{"formula": "wurtzite AlN with Sr on 4.17% of the cation sites and Ge on 4.17% of the cation sites", "case": "stress-free, one quasi-random Al44Sr2Ge2N48 cell, single domain", "xc": "DFT-LDA", "remark": "not checked against measurements", "elastic constant C11 [GPa]": 359, "elastic constant C12 [GPa]": 138, "elastic constant C13 [GPa]": 112, "elastic constant C33 [GPa]": 346, "elastic constant C44 [GPa]": 104}
{"formula": "an extra Au atom in amorphous Ti37Al27C36", "case": "relaxed from the largest voids, mean over sites", "xc": "DFT (r2SCAN)", "remark": "a learned potential made the glass", "Au magmom at the transition state of the easiest hop [μ_B]": 0.0, "NN distance of Au (saddle point, lowest-barrier hop) [Å]": 2.41}